Calculated properties

Compound	Space group	System	Functional	Remark	Result
(101)-oriented alpha-cristobalite SiO₂ with 4.9 Q3 Si-OH surface sites per nm²	-	band of the Hf-O stretch of OH bonded to Hf (mixed with the motion of the slab's own bonds; the higher in wavenumber of 2 such; one mode per cell) at the reacting site after the step Hf-O-H* + SiH(NMe2)3 → Hf-O-SiH(NMe2)2* + HNMe2 (earlier: HfCl4 binds at O-H and loses Cl as HCl, then H2O replaces the grafted group's Cl with OH, releasing HCl (three times)), computational cell 1.6 nm² in area	DFT-PBEsol	the product may have lower forms	mean length of the stretching bonds 1.935 Å
non-crystalline In-Ga oxide of metal composition In:Ga = 1:5	-	12 In atoms, pristine, quenched model 5	DFT-r2SCAN	not checked against measurements; a learned potential made the glass	mean initial-state In 1s binding-energy shift (of the 5 bonded to 5 O, relative to the mean of all) 0.16 eV; mean initial-state In 1s binding-energy shift (of the 7 bonded to 6 O, relative to the mean of all) -0.11 eV
CH₃CH₂OH* → CH₃CHOH* + H* on Mo(110) already carrying 10.7 × 10¹⁴ CO/cm²	-	slab area 1.12 × 10⁻¹⁴ cm² per cell	rev-vdW-DF2	not checked against measurements; includes a transfer of charge that depends on the cell, and is probably overstated	reaction energy (each species adsorbed separately) 0.04 eV
non-crystalline In-Ga oxide of metal composition In:Ga = 2:1	-	O atom (bonded to 3 Ga; to 1 In and 2 Ga without the defect; 2.16 Å from the defect) at an O vacancy (charge 0; the missing O was bonded to 2 In and 2 Ga; nearest metals In at 1.8 Å, Ga at 1.8 Å, In at 2.1 Å, Ga at 2.3 Å and Ga at 3.7 Å)	DFT-r2SCAN	such values missed their lab check; a learned potential made the glass	quadrupole coupling C_Q of ¹⁷O 5.53 MHz; field-gradient asymmetry η 0.27
hydroxylated anatase TiO2(001), with 4.7 terminal OH per nm²	-	O atom (in C2H7O3Ti; bonded to C and Ti) of the adsorbed product of the step O-Ti(OMe)3* + H2O → O-Ti(OH)(OMe)2* + MeOH (earlier: Ti(OMe)4 monomer binds at O-H and loses OMe as MeOH), coverage 0.78 per nm²	HSE06 ΔSCF on r²SCAN+rVV10 geometries	not checked against measurements; the real surface's full reconstruction is left out; the product may have lower forms	core-level O 1s binding-energy shift (relative to O bonded to C and Ti in gaseous Ti(OMe)4) -0.09 eV
3C-SiC	F-43m	Te migration by the vacancy mechanism, path: the lowest for long-range travel, on Si's site, paired with a vacancy of Si, charge +1	DFT-HSE06	a rival form or path lies close; not checked against measurements	migration volume (positive if pressure raises the barrier) 13.1 Å³; slope of the migration barrier with tensile biaxial strain in the (001) plane (minimum over orientations) -377 meV/%; slope of the migration barrier with tensile biaxial strain in the (001) plane (maximum over orientations) -106 meV/%; slope of the migration barrier with tensile strain under uniaxial stress along [110] (minimum over orientations) -199 meV/%; slope of the migration barrier with tensile strain under uniaxial stress along [110] (maximum over orientations) 11 meV/%
non-crystalline Ga-Zn oxide of metal composition Ga:Zn = 2:1	-	Zn atom (bonded to 4 O and 1 H; to 4 O without the defect; 2.11 Å from the defect) at interstitial H (charge -1; as H on metal; nearest metals Ga at 1.6 Å, Zn at 2.1 Å, Ga at 2.3 Å, Ga at 2.9 Å and Ga at 3.1 Å)	DFT-r2SCAN	such values missed their lab check; a learned potential made the glass; usually not the lowest form at this charge; includes a lasting rearrangement of the glass	quadrupole coupling C_Q of ⁶⁷Zn -23.5 MHz; field-gradient asymmetry η 0.39
diamond-cubic Ge	Fd-3m	Bi on Ge's site next to a vacancy of Ge, at the measured lattice, charge -2, spin 1/2, about Cs symmetry, nucleus: Ge with 4 Ge at 2.45 to 2.46 Å, 4.26 Å from the atom with the most spin, mean of 2 alike	r²SCAN on HSE06 geometries	probably depends on the cell's size; sensitive to the k-mesh; the isotropic part lacks core polarization	isotropic ⁷³Ge hyperfine coupling a -4.21 MHz; axial ⁷³Ge hyperfine coupling b (A∥ = a + 2b) -1.11 MHz
a 4-atom Nb cluster on bare TiN(111), ending in Ti	-	lowest form found, unreacted with the surface	r²SCAN+rVV10	this method missed its lab check; the program warned about an electronic state; the slab's magnetism may be an artefact	binding energy per atom against isolated adatoms (positive if bound) 0.57 eV; energy to detach one atom as an isolated adatom 0.97 eV
additional platinum atom in the amorphous TiB₂ matrix	-	largest-void insertion with ionic relaxation, mean of the per-site values	RPBE on r²SCAN geometries	not checked against measurements; a learned potential made the glass; the glass settled further at some sites; an estimate, as the glass settled further at some sites	solution energy (against bulk Pt) -0.54 eV
non-crystalline In-Ga oxide of metal composition In:Ga = 1:1	-	O atom (bonded to 1 In and 2 Ga; 3.62 Å from the defect) at interstitial H (charge +1; as a hydroxyl; nearest metals In at 2.4 Å, Ga at 2.4 Å, Ga at 2.5 Å, In at 2.6 Å and In at 3.8 Å)	DFT-r2SCAN	such values missed their lab check; a learned potential made the glass	quadrupole coupling C_Q of ¹⁷O 3.46 MHz; field-gradient asymmetry η 0.83
RuSi	Pm3̄m	vacancy-mediated Sb diffusion, initial configuration Sb on Ru site plus V(Ru), ground-state pair has Sb shifted to the Si site	DFT-r2SCAN	-	Bader charge of Sb (in the lowest state) 0.36 e; magnetic moment of Sb (in the lowest state) 0 μB; relaxation volume (in the lowest state) 9.6 Å³; shortest Sb-Si distance (in the lowest state) 2.60 Å; shortest Sb-Ru distance (in the lowest state) 2.62 Å
SiHCl₂/NbSi₂(101̄2) (Si termination, N(CH₃)₂ precoverage 3.9 nm⁻²)	-	slab area 1.53 × 10⁻¹⁴ cm² per cell	RPBE//rev-vdW-DF2	the same calculation in rev-vdW-DF2 missed its lab check on clean surfaces; the surface itself rearranges; the layer rearranges into a higher form than its reference, and a lower one may exist	formation energy (against HCl(g), SiH4(g) and H2(g)) -0.02 eV; change in adsorption energy from the clean surface (positive if weaker) 1.54 eV
hexagonal La₂O₃	P3̄m1	complex formed by an O self-interstitial and a substitutional Si impurity at the La site, charge +2, spin 1/2, about Cs symmetry, nucleus: Si with 4 O at 1.65 to 1.68 Å, part of the defect, 2.96 Å from the atom with the most spin	DD-PBE0 on HSE06 geometries	-	net spin on the atom (in its Voronoi cell) -0.001 electrons
non-crystalline In-Zn oxide of metal composition In:Zn = 1:5	-	O atom (bonded to 1 In and 3 Zn; 3.21 Å from the defect) at interstitial H (charge +1; as a hydroxyl; nearest metals Zn at 2.4 Å, Zn at 2.6 Å, Zn at 2.6 Å, Zn at 2.8 Å and Zn at 2.9 Å)	DFT-r2SCAN	such values missed their lab check; a learned potential made the glass; includes a lasting rearrangement of the glass	quadrupole coupling C_Q of ¹⁷O -2.15 MHz; field-gradient asymmetry η 0.47
amorphous In-Ga-Zn oxide (In:Ga:Zn = 1:2:1)	-	O atom (neighbours In at 2.10 Å (which has 5 O), In at 2.14 Å (6 O), In at 2.19 Å (6 O), In at 2.23 Å (6 O)), defect-free, quenched sample 5, 1 eV broadening, energy scale calibrated to ZnO's measured peak	LAK with a full core hole on r²SCAN geometries	such values missed their lab check; a learned potential made the glass	onset of the O K-edge absorption (where the cross-section reaches 0.25 Mb) 531.77 eV; centroid of the O K-edge absorption (over 528 to 548 eV) 538.19 eV; peak energy of the O K-edge absorption (1st of 3 peaks) 533.9 eV; peak energy of the O K-edge absorption (2nd of 3 peaks) 537.0 eV; peak energy of the O K-edge absorption (3rd of 3 peaks) 539.5 eV
non-crystalline In-Zn oxide of metal composition In:Zn = 5:1	-	In atom (bonded to 6 O; 3.63 Å from the defect) at an O vacancy (charge +2; the missing O was bonded to 2 In and 1 Zn; nearest metals Zn at 2.1 Å, In at 2.5 Å, In at 2.5 Å, Zn at 2.6 Å and In at 3.4 Å)	LAK on r²SCAN geometries	such values missed their lab check, which had only other elements; a learned potential made the glass; the sign means little, as η is near 1	quadrupole coupling C_Q of ¹¹⁵In -134 MHz
hydroxyl-covered α-Al₂O₃(0001) surface bearing 15.3 bridging OH groups nm⁻²	-	reaction O-H* + SiH2Cl2 → O-SiH2Cl* + HCl (first ligand exchange), slab model with a 1.37 nm² lateral cell	RPBE//r²SCAN+rVV10	r2SCAN+rVV10 missed its lab check on barriers; the path ends above the lowest product, and the step's own rise may be far lower	overall barrier (largest rise from any state to a later one, desorption included) 1.04 eV
breaking of the Si-Ge bond in a cluster model of SiGe, SiH₂(GeH₃)-GeH₃, on reaction with HF₂⁻ in the aqueous phase	-	extra explicit waters: 6, etchant: 1 M, mechanism: associative	ωB97M-V/C-PCM//B3LYP-D4	this method missed its lab check; rough, as its top isn't a saddle; ωB97M-V's barriers for Ge and SiGe are far above those from measured etch rates	Gibbs energy barrier at 25 °C (largest rise from the reactants or any minimum reached first) 92.0 kJ/mol; log10 of the Eyring rate per bond in s⁻¹ (25 °C, 1 mol/L of etchant) -3.3
m-HfO₂	-	substitutional Os impurity at the Hf site, +2 charge state, S = 1, near-C1 symmetry	PBEsol on HSE06 geometries	-	net spin on all the Hf atoms 0.04 electrons; net spin on all the O atoms 0.78 electrons; net spin on all the Os atoms 1.18 electrons
H2O2 adsorbed on Rh(111) precovered with 1.9 acac per nm²	-	1.57 nm² cell, acac: acetylacetonate	rev-vdW-DF2	an adsorbed state may be short-lived	shortest bond from adsorbate O to surface Rh 2.13 Å; longest O-H bond length within the adsorbate 1.03 Å; O-O bond length within the adsorbate 1.49 Å
gas-phase dissociative electron attachment e⁻ + La(NH2)(NMe2)2 → La(NMe2)2 + NH2⁻	-	-	r²SCAN-D4//ωB97X-D3(BJ)	not checked against measurements	thermochemical threshold energy at 0 K 3.24 eV
diffusion of B along the (101̄3)[12̄10] symmetric tilt GB in hcp Ru	-	-	DFT-PBEsol	the same calculation in r2SCAN missed its lab check	migration barrier of the interstitial B (along [1-210]) 2.45 eV; migration barrier of the interstitial B (along [30-3-2]) 3.65 eV
β-Ga₂O₃	C2/m	complex formed by a substitutional Si impurity at the Ga site and a substitutional Li impurity at the Ga site, charge +1, spin 1, on the Ga site with 4 O at a mean 1.84 Å and the Ga site with 4 O at a mean 1.84 Å, about C1 symmetry, nucleus: Li with 4 O at 1.84 to 1.97 Å, part of the defect, 1.97 Å from the atom with the most spin	DFT-HSE06	-	isotropic ⁷Li hyperfine coupling a -2.84 MHz; axial ⁷Li hyperfine coupling b (A∥ = a + 2b) -1.53 MHz; quadrupole coupling eQVzz/h of ⁷Li -0.14 MHz; net spin on the atom (in its Voronoi cell) -0.004 electrons; net s spin on the atom (in its PAW sphere) -0.001 electrons; net p spin on the atom (in its PAW sphere) -0.002 electrons
an O vacancy with added 2 H near the interface of SiO2 on the polar faces of GaN	-	0.7 Å into the amorphous SiO2 from interface 1, the Ga face, (0001), of GaN against SiO2	DFT-HSE06	one site in one model; the passivant doesn't stay bonded at the defect; this method missed its lab check	transition level above valence band of GaN (+4/+2) 0.55 eV
reaction [Cd(C₂H₇NO)(H₂O)₄]²⁺ + H₂O = [Cd(C₂H₇NO)(OH)(H₂O)₄]⁺ + H⁺ in water	-	ligand, in any protonation state: ethanolamine	DLPNO-CCSD(T)/CBS//B3LYP-D4 plus ωB97M-V/SMD solvation with no outer waters and a literature proton hydration energy	the same calculation in ωB97M-V/SMD missed its lab check; the method's mean absolute error on like measurements is 4.4 log units	pKa at 25 °C 13.2
V_O near the HfO₂/InP(001) interface (In-terminated InP)	-	2.1 Å into the amorphous HfO2 from interface 1, the upper cation-terminated (001) face of InP against HfO2, at a site bonded to 3 Hf	TASK	one site in one model; includes a wider rearrangement of the stack; the carrier is trapped on other atoms nearby; not converged with the cell's size; a lower structure may be missing; the same calculation in HSE06 missed its lab check	effective correlation energy U (charge +1) -3.45 eV
non-crystalline In–Ga–Zn oxide with [In]:[Ga]:[Zn] = 4:1:1	-	O atom (bonded to 1 In and 3 Zn; 3.06 Å from the defect) at interstitial H (charge -1; as H on metal; nearest metals Zn at 1.7 Å, In at 1.9 Å, In at 3.1 Å, Zn at 3.2 Å and In at 3.2 Å)	LAK on r²SCAN geometries	such values missed their lab check; a learned potential made the glass; usually not the lowest form at this charge	quadrupole coupling C_Q of ¹⁷O -1.23 MHz
short-circuited RuO₂(100)/Hf₀.₅Zr₀.₅O₂(001)/RuO₂(100) capacitor with a polar Pca2_1 film and O-terminated electrodes	-	8 cation planes thick, ordered alloy, rutile RuO2 strained to fit the film, abrupt single-domain model, polarization counted from cubic fluorite, with 1 O removed for each outermost cation at its top interface, at the bottom electrode	TASK on r²SCAN+rVV10 geometries	the same calculation in r2SCAN+rVV10 missed its lab check; an electrode reconstructed; sensitive to spin; includes any change in the interface's bonding	change in the electron barrier on polarization switching (pointing away from the electrode minus toward it) 1.89 eV
(100)-oriented silicon with 16.9 × 10¹⁴ fluorine atoms/cm² added to its bare p(2×2) asymmetric-dimer surface	-	one impact of a neutral 25 eV Ar atom, vertical incidence, aimed 0.1 Å from the highest Si, line passing 1.43 Å from an F at z = +0.7 Å and 1.53 Å from an F at z = +0.7 Å (z up from the top), slab 0 K	r²SCAN molecular dynamics	not checked against measurements; one trajectory, not a mean	number of the slab's bonds left broken (between the atoms that remain, after relaxing) 1; number of new bonds in the slab (between the atoms that remain, after relaxing) 2
GaN	-	substitutional Pd impurity at the Ga site, charge +1, spin 1, about C3v symmetry, nucleus: Ga with 4 N at 1.93 to 1.98 Å, 3.18 Å from the atom with the most spin, mean of 3 alike	DFT-HSE06	the isotropic part lacks core polarization	isotropic ⁶⁹Ga hyperfine coupling a -18.5 MHz; axial ⁶⁹Ga hyperfine coupling b (A∥ = a + 2b) 0.48 MHz
HfSiO4	I41/amd	Pt on Hf's site	DFT-HSE06	spin-orbit coupling matters here, and is left out; less sure for a partly filled d or f shell; the host's gap may be too narrow	transition level above valence band (-2/-4) 5.69 eV; transition level below conduction band (-2/-4) 1.56 eV